DFT results

Calculations on Mn2CoPt2Ni3 [Amm2] with mBEEF yield a density of states within about 0.2 eV of the Fermi level of 0.482 states/eV per atom, a spin polarisation near the Fermi level of -30.29 % and a largest spin moment on one atom of 3.863 μB.
Calculations on trigonal CGe13Si2 [P3m1] (+2% biaxial strain in (0001), no Poisson relaxation) with rMS-RPBEl yield a density of states within about 0.4 eV of the Fermi level of 0.066 states/eV per atom.